Calculated properties

We ran DD-PBE0 on HSE06 geometries on substitutional beryllium on the indium site in bixbyite In2O3 (charge +1, spin 1, on the In site with 6 O at a mean 2.19 Å, about C1 symmetry, nucleus: In with 6 O at 2.11 to 2.20 Å, 2.17 Å from the atom with the most spin) (remark: a lower, rearranged state exists; the isotropic part lacks core polarization) and found that its indium-115 isotropic HFC constant is -59.6 MHz and its ¹¹⁵In dipolar hyperfine coupling T (A∥ = A_iso + 2T) is -1.78 MHz.